DFT results

| crystal | space group | theory | result |
|---|---|---|---|
| SmTbO2Br2 | P4mm | r2SCAN+rVV10 | mn* parallel to the (001) plane 0.55 m₀; electron effective mass along the c axis 0.96 m₀ |
| AgAlGe2O6 | C2/c | r2SCAN | CBM effective mass 0.42 m₀ |
| PZT 20/80 | Cmm2 | r2SCAN | electric field gradient (EFG) Vzz at zirconium nuclei 3.24 ×10²¹ V/m²; EFG asymmetry parameter η at the Zr site 0.63; unsigned quadrupole coupling constant (QCC) of Zr 13.8 MHz; highest nuclear quadrupole resonance frequency of zirconium 3.88 MHz |
| FeCoPdPt | I-4m2 | r2SCAN | mean Bader effective charge QB of Fe 0.79 e; mean Bader effective charge QB of Co 0.43 e; mean Bader effective charge QB of Pd -0.37 e; mean Bader effective charge QB of Pt -0.84 e |